With DFT (r2SCAN), we obtain for the (101) surface of Sc3Co2Zn [P4/mmm] (5.9 Å film) a WF of 3.43 eV. Calculations on a (001) slab of orthorhombic MnCo5Ga6 [No. 71] (t_film = 18.0 Å) with DFT-PBEsol yield a WF of 4.79 eV.